First-principles data

Q: What does rev-vdW-DF2 give for an ordered monolayer of the alcohol C4H10O (R-OH → RO* + ½ H2, R = butyl) on pristine Cu(100) (5.26 molecules per nm², 2 per cell)?
A: The tail gauche bond count is 0 per cell, the average number of bonds to the surface is 3 per molecule and the mean molecule–substrate oxygen–copper bond distance is 2.10 Å.